Calculated properties

| Formula | Space group | Theory | Result |
|---|---|---|---|
| tetragonal NpAcBaN$_4$ | I4mm | r2SCAN + SOC | electronic band gap at the r2SCAN+SOC level 0.05 eV |
| orthorhombic AuPt$_3$Y$_4$ | Pmm2 | r2SCAN meta-GGA | mean Bader charge on yttrium atoms 1.75 e; mean Bader charge on platinum atoms -1.80 e; mean Bader charge on gold atoms -1.58 e |
| orthorhombic RhCu$_3$F$_8$ | C222 | r2SCAN meta-GGA | saturation magnetic polarisation J$_s$ 0.15 T; P(E$_F$) -100 % |
| tetragonal ZnRh$_2$Fe | P4/mmm | r2SCAN meta-GGA | bare conduction-electron plasma energy E$_p$ 4.35 eV; lowest bare plasma energy over all polarisations 3.80 eV; −ε$_1$/ε$_2$ at 633 nm 0.10; solar energy absorption of an opaque layer 37 %; light transmittance τ$_v$ of a 10 nm layer 16 %; hyperbolic window width 0.00 eV |
| triclinic C$_8$H$_8$N$_6$O$_{12}$ | P$\bar{1}$ | r2SCAN+rVV10 | E above hull 628 meV atom⁻¹; cohesive energy E$_c$ 4.49 eV/atom; D$_{calc}$ 1.75 g/cc |
| orthorhombic BiTlSeCl$_2$ | Cmcm | r2SCAN+rVV10 | E above hull 75 meV atom⁻¹; cohesive energy E$_c$ 2.96 eV/atom; D$_{calc}$ 6.14 g/cc; spin-orbit-corrected formation energy per atom -0.814 eV/atom |
| rhombohedral AlAu$_6$Sr | R$\bar{3}$m | r2SCAN meta-GGA | C$_{abs}$/V of a small sphere in water (400–700 nm) 21 μm²/μm³; C$_{abs}$/V of a small sphere in water (700–1350 nm) 4.6 μm²/μm³ |
| monoclinic MgTlCsBr$_4$ | P2$_1$/m | r2SCAN+rVV10 | average volume per atom 35 A^3/atom |